First-principles data

Formula & Symmetry & Theory & Formation energy [eV per atom] \\
\hline
Pb₂UO₅ & #15 & HSE06+D3 & -2.2 \\